Computed values

According to PET-MAD-S 1.6 (machine-learned potential), In2Ga3Sb5 (R3m) has a bulk modulus K of 45 GPa.
According to MS2, monoclinic Y2Bi2Se3Te3 (#8) ((100) in-plane biaxial strain of -1.5%) has a computed lowest direct bandgap of 1.149 eV.
At the DFT (PBE) level, rhombohedral LaNi3 (#166) ((0001) in-plane biaxial strain of +0.5%) (remark: doubtful) shows a DOS within ~0.4 eV of E_F of 0.837 states/eV per atom.
According to PET-OMat-S (machine-learned potential), Sc5InAlN7 (Cm) (-1.6% biaxial strain in the (001) plane) has an average volume per atom of 11.1 A^3/atom.
According to vdW-DF2, trigonal YScInN3 (#156) ([11-20]–[1-100] shear strain: +4.5%) has a computed lowest direct bandgap of 1.750 eV.
According to TPSS, alpha-Sc ((10-10) plane strained biaxially by +2.25%, remaining dimensions unchanged) has a DOS within ~0.2 eV of E_F of 2.129 states/eV per atom and a Fermi-surface average of v_F of 2.149 10⁵ m/s.
According to DFT (PBE), orthorhombic MgCoO2 (#31) (remark: not the ground state) has an enthalpy of formation of -1.61 eV per atom.
At the DFT (PBEsol) level, a 2D slab of InSb3S6 (remark: doubtful) shows an ionisation energy of 5.58 eV.
At the CHGNet 0.3.0+D3(BJ) (machine-learned potential) level, PbZnI4 (P3m1) (+2.4% biaxial strain in the (0001) plane) shows a strain energy of 3.934 meV atom⁻¹ and an average in-plane stress (tensile positive) of 0.776 GPa.
At the DFT (PBE) level, InGaSe3 (R-3) shows an average volume per atom of 24.5 A^3/atom.
At the DFT (PBEsol) level, InGaO3 (Cm) (-0.8% biaxial strain in the (010) plane) shows a d_max from In to its first coordination shell of 2.200 Å and a strain component in the direction normal to (010) of 0.529 %.
According to r2SCAN meta-GGA, rhombohedral HfTi2Nb2N5 (#160) has a cell parameter a of 3.080 Å, a unit-cell edge length c of 38.07 Å, a theoretical density of 8.442 g/cc and an average nearest-neighbor distance of 2.174 Å.
According to GW (G0W0 from PBE), wurtzite CdS (#186) has a computed energy gap of 2.04 eV. As measured, it has a band gap of 2.42 eV (bulk).
According to PET-OMat-S (machine-learned potential), orthorhombic NbCo2Ni (#25) has a lowest zone-center optical phonon frequency (negative if imaginary) of 123.0 cm⁻¹.
At the DFT (PBEsol) level, hexagonal NbCo6Ge6 (#191) shows a theoretical density of 8.999 g/cc, an average nearest-neighbor distance of 2.421 Å, a cell parameter a of 4.954 Å, a unit-cell edge length c of 7.659 Å and an average nearest-neighbor distance at the 10-coordinate Co site of 2.460 Å.
According to DFT (PBE), orthorhombic NbSi (#65) has a transverse elastic wave velocity in the polycrystal of 3.461 km/s and an elastic Debye temperature θ_D of 458.2 K.